First-principles data

When BaCd₂P₂ (space group P3̄m1, #164) is calculated with DFT-PBEsol, the ΔHf is -0.61 eV per atom.

When Li₃Si (space group Pm3̄m, #221) is calculated with MACE-MPA-0 (machine-learned potential), the ΔHf is -0.10 eV per atom.

When CsLi3F4 (space group Pm-3m) is calculated with DFT-PBEsol, the ΔHf is -2.31 eV per atom.

We ran DFT-PBEsol on ordered Cs₀.₇₅Na₀.₂₅F (space group Pm3̄m, #221) and found that its ΔHf is -2.56 eV per atom.

When gersdorffite-P213 (NiAsS) is calculated with DFT (LDA), the ΔHf is -0.50 eV per atom.

We ran DFT-PBE on AlB2-type NbB₂ and found that its ΔHf is -0.73 eV per atom. In experiments on it, the formation enthalpy is -246.9 kJ/mol (hexagonal).

We ran PET-OMat-S (machine-learned potential) on CoNiSi₄ (space group R3̄m, #166) and found that its ΔHf is -0.43 eV per atom.

When HfTi₂N₃ (space group I4/mmm, #139) is calculated with optB88-vdW (remark: doubtful: it includes the strain energy of another functional's geometry), the ΔHf is -1.98 eV per atom.

When ordered RuGe₀.₅Si₀.₅ (space group P4/mmm, #123) is calculated with DFT-PBE, the ΔHf is -0.36 eV per atom.

When PdAuSiSb (space group P3m1, #156) is calculated with PET-OMAD-S (machine-learned potential), the ΔHf is -0.17 eV per atom.

We ran DFT-PBEsol on BGaP2 (space group P-4m2) and found that its ΔHf is -0.20 eV per atom.

We ran AM05 on ZrSnS4 (space group I-4) and found that its ΔHf is -0.74 eV per atom.

When B19 MoIr is calculated with DFT-PBE, the ΔHf is -0.33 eV per atom.

When CaNi₂P₂ (space group I4/mmm, #139) is calculated with MS2 (remark: doubtful: it includes the strain energy of another functional's geometry), the ΔHf is -0.76 eV per atom.

We ran DFT-PBEsol on MoSiAs (space group P4/nmm, #129) and found that its ΔHf is -0.33 eV per atom.

We ran optB88-vdW on IrCuIn₂ (space group P4/mmm, #123) and found that its ΔHf is 0.06 eV per atom.

When Nb₃Ni (space group Pm3̄m, #221) is calculated with MACE-MPA-0 (machine-learned potential), the ΔHf is 0.06 eV per atom.

When YRu₂Si₂ (space group I4/mmm, #139) is calculated with DFT-PBEsol, the ΔHf is -0.93 eV per atom.

We ran revPBE+D3 on Al3GaP4 (space group P-43m) (remark: doubtful: it includes the strain energy of another functional's geometry) and found that its ΔHf is -0.60 eV per atom.

When K₄CdP₂ (space group R3̄m, #166) is calculated with DFT-r2SCAN, the ΔHf is -0.47 eV per atom.

When L12 LuPt3 (space group Pm-3m) is calculated with DFT-PBEsol, the ΔHf is -1.03 eV per atom.

When LaNbS₄ (space group C2/c, #15) is calculated with DFT-PBEsol, the ΔHf is -1.41 eV per atom.

When ordered LaSb₀.₂₅P₀.₇₅ (space group Pm3̄m, #221) is calculated with DFT-PBE, the ΔHf is -1.44 eV per atom.

When AgAuSn (space group I4/mmm, #139) is calculated with DFT-PBEsol, the ΔHf is -0.13 eV per atom.